At the DD-r2SCAN level, Cl at the O position (Cl_O) in monoclinic zirconia (O site with 3 Zr ligands, mean bond length 2.09 Å, net spin moment 0 μB when the charge is +1 and 1 μB when it is 0) (remark: such values missed their lab check) shows a vertical defect-to-conduction-band transition energy, initial charge 0 of 1.65 eV.
At the r2SCAN meta-GGA level, the vacancy–Al complex (V_O–Al_Ga) in monoclinic gallium oxide (Ga site with 6 O neighbours at a mean 2.00 Å and O site with 4 Ga neighbours at a mean 2.01 Å, magnetic moment 0 μ_B at q = +2 and 1 μ_B at q = +1, metastable configuration at q = +1) (remark: one charge is never the lowest (negative U); it has rearranged away from the named sites; the pair isn't bound at some charges; such energies were too low in their lab check) shows a vertical defect-to-conduction-band transition energy, initial charge +1 of 0.96 eV.
At the r2SCAN meta-GGA level, an interstitial W atom (W_i) in monoclinic hafnium oxide (N↑ − N↓ equivalent to 0 μB at q = +6 and 1 μB at q = +5) (remark: an unsure charge correction; the host also self-traps holes; such energies were too low in their lab check) shows a vertical photoionisation energy for hole release from charge state +6 of 1.25 eV.